Simulation summary

Cs2PtF6 (cesium hexafluoroplatinate(IV)) [P-3m1]; DFT-r2SCAN; mean net atomic charge of Cs from Bader analysis 0.94 e; mean net atomic charge of Pt from Bader analysis 2.00 e; mean net atomic charge of F from Bader analysis -0.65 e
La3YBi5 [P6_3/mcm]; r2SCAN+rVV10; mean net atomic charge of La from Bader analysis 1.46 e; mean net atomic charge of Y from Bader analysis 1.51 e; mean net atomic charge of Bi from Bader analysis -1.18 e
La8GaAl2 [C2/m]; DFT-r2SCAN; mean net atomic charge of La from Bader analysis 0.65 e; mean net atomic charge of Ga from Bader analysis -1.81 e; mean net atomic charge of Al from Bader analysis -1.69 e
Y3Pd3InAl2 [Amm2]; DFT-r2SCAN; mean net atomic charge of Y from Bader analysis 1.67 e; mean net atomic charge of Pd from Bader analysis -2.04 e; mean net atomic charge of In from Bader analysis -0.34 e; mean net atomic charge of Al from Bader analysis 0.73 e
HfCu4Be [R3m]; DFT-r2SCAN; mean net atomic charge of Hf from Bader analysis 1.64 e; mean net atomic charge of Cu from Bader analysis -0.72 e; mean net atomic charge of Be from Bader analysis 1.26 e
W2MoSe2S4 [P3m1]; r2SCAN+rVV10; mean net atomic charge of W from Bader analysis 1.31 e; mean net atomic charge of Mo from Bader analysis 1.33 e; mean net atomic charge of Se from Bader analysis -0.56 e; mean net atomic charge of S from Bader analysis -0.70 e
Y3Rh4Zn [R-3m]; DFT-r2SCAN; mean net atomic charge of Y from Bader analysis 1.61 e; mean net atomic charge of Rh from Bader analysis -1.25 e; mean net atomic charge of Zn from Bader analysis 0.15 e
BaTeSe3 [Pnma]; r2SCAN+rVV10; mean net atomic charge of Ba from Bader analysis 1.51 e; mean net atomic charge of Te from Bader analysis 0.80 e; mean net atomic charge of Se from Bader analysis -0.77 e